DFT results

Task: estimate the r2SCAN+U and HSE06 result for manganese indium chromium oxide (MnInCr$_2$O$_6$) (#1).
Answer: strongest IR peak position 512 cm⁻¹, maximum IR mode intensity 2102 km/mol, total infrared absorption intensity 8086 km/mol and ω$_{LO}$,max 724 cm⁻¹

Task: estimate the PBEsol + SOC result for Sr$_2$MgAu$_4$Al$_3$ intermetallic (#115).
Answer: Drude plasma energy 4.3 eV, Fermi-surface rms of the electron group velocity 0.53 ×10⁶ m/s, Fermi-level density of states g(E$_F$) summed over spin 0.54 per eV per atom, total e–ph coupling constant 0.60, transport e-ph coupling strength (λ$_{tr}$) 0.65 and phonon energy at which the cumulative transport electron-phonon coupling reaches half its total 6.4 meV